DFT results

Q: What does r2SCAN give for FeSeS [P2₁/c]?
A: The G-modulus is 116 GPa, the Young's modulus (Y) is 272 GPa, the lateral contraction ratio ν is 0.17, the ρ_calc is 6.18 g/cm³, the bulk modulus (K) is 138 GPa and the elastic anisotropy index Aᵁ is 0.21.

Q: What does r²SCAN+rVV10 give for the barium aluminum bromide BaAl₃Br₁₂ [R3c]?
A: The heat of formation is -1.3 eV per atom.

Task: estimate the r²SCAN+U result for Ni₂Ge₃O₈ [C2/m].
Answer: per-atom electron population of the occupied O(2p) states 5.0 and occupied O 2p band centre relative to the VBM -3.28 eV

Task: estimate the r²SCAN+rVV10 result for C₁₄H₁₁ErN₂O₁₁ [P1̄].
Answer: G-modulus 14.8 GPa, Young's modulus (Y) 38.0 GPa, lateral contraction ratio ν 0.29, ρ_calc 2.45 g/cm³, bulk modulus (K) 23.7 GPa and elastic anisotropy index Aᵁ 3.0